{"compound": "gaseous Al(OiPr)", "system": "name: isopropoxoaluminium", "method": "binary-encounter-Bethe (BEB) theory on Hartree-Fock orbitals with an ωB97M-V threshold", "remark": "not checked against measurements", "total electron impact ionisation cross-section at 70 eV [Å²]": 12.4, "total electron impact ionisation cross-section at 100 eV [Å²]": 12.0, "total electron impact ionisation cross-section at 200 eV [Å²]": 9.43, "total electron impact ionisation cross-section at 500 eV [Å²]": 5.50, "total electron impact ionisation cross-section at 1000 eV [Å²]": 3.33}